formula, symmetry, functional, volume [Å³ per atom]
Cu2P, Fm-3m, DFT (r2SCAN), 13